Formula	Symmetry	Case	Theory	Result	observed
RuNbLaKO₆	No. 216	-	MACE-MPA-0 (machine-learned potential)	lowest optical phonon at the zone centre (negative if imaginary) -165.1 cm⁻¹	-
TaSi₄C₅	No. 156	-	GFN1-xTB (tight binding)	lowest optical phonon at the zone centre (negative if imaginary) 70.19 cm⁻¹	-
Zr₂CaBaO₆	No. 123	-	MACE-MPA-0 (machine-learned potential)	lowest optical phonon at the zone centre (negative if imaginary) -140.4 cm⁻¹	-
NaCuAs	P63/mmc	-	SevenNet-l3i5 (machine-learned potential)	lowest optical phonon at the zone centre (negative if imaginary) 49.15 cm⁻¹	-
NiCu3	Fm-3m	-	EAM (force field)	lowest optical phonon at the zone centre (negative if imaginary) 177.8 cm⁻¹	-
Al₃CoIr₂	No. 12	-	SevenNet-0 (machine-learned potential)	lowest optical phonon at the zone centre (negative if imaginary) 70.29 cm⁻¹	-
CuPt-ordered InP₀.₅As₀.₅	-	-	DFT (PBEsol)	lowest optical phonon at the zone centre (negative if imaginary) 46.20 cm⁻¹	-
TiRhCoAl	Pmmm	-	PET-OMat-S (machine-learned potential)	lowest optical phonon at the zone centre (negative if imaginary) 160.1 cm⁻¹	-
cadmium dibromide	-	isolated sheet	PET-MAD-S 1.6 (machine-learned potential)	lowest optical phonon at the zone centre (negative if imaginary) 74.32 cm⁻¹	-
La4Y2O9	R3	+1% biaxial strain in the (0001) plane	MACE-MPA-0 (machine-learned potential)	lowest optical phonon at the zone centre (negative if imaginary) 72.47 cm⁻¹	-
cubic La2O3	Ia-3	+2.4% biaxial strain in the (111) plane	DFT (PBEsol)	lowest optical phonon at the zone centre (negative if imaginary) 76.49 cm⁻¹; mean electronic relative permittivity 4.318; long-wavelength refractive index (mean over directions) 2.078; birefringence (extraordinary less ordinary index) 0.017	unstrained La2O3 (P-3m1): electronic permittivity = 4 (from refractive index squared), refractive index = 1.89 (at 2000 nm)
4H-carborundum	No. 186	-4.5% biaxial strain in the (0001) plane, other dimensions held	DFT (PBEsol)	lowest optical phonon at the zone centre (negative if imaginary) 185.2 cm⁻¹; mean electronic relative permittivity 7.080	unstrained SiC (4H, P63mc): electronic permittivity = 6.78 (along c)
trigonal Te	P3221	-	r2SCAN+rVV10	lowest optical phonon at the zone centre (negative if imaginary) 88.10 cm⁻¹	-
P	-	sheet	SevenNet-l3i5 (machine-learned potential)	lowest optical phonon at the zone centre (negative if imaginary) 139.1 cm⁻¹	-
MgAgAs-type SnAuSc	-	+3% uniaxial strain along [001]	r2SCAN meta-GGA	lowest optical phonon at the zone centre (negative if imaginary) 145.2 cm⁻¹	-
ordered Hf₀.₅Ti₀.₅S₂	No. 10	-	rev-vdW-DF2	lowest optical phonon at the zone centre (negative if imaginary) -82.19 cm⁻¹	-